DFT results

r2SCAN gives Ba₃Sr₂CaO₆ (Pmm2, No. 25) an electronic permittivity of 3.71, a lowest optical vibration at Γ of 50 cm⁻¹, a highest vibration at Γ, with the longitudinal shift of 553 cm⁻¹ and a mean frequency of the polar vibrations of 134 cm⁻¹.

HSE06 predicts that BaIn₂Te₄ (Cccm, No. 66) has a calculated least direct gap of 1.88 eV.

r2SCAN gives CaRh₃B₂ (P6/mmm, No. 191) a formation energy of -0.69 eV/atom.

r2SCAN+rVV10 gives MgS2O7 (P-1) a volume of 13.1 Å³/atom.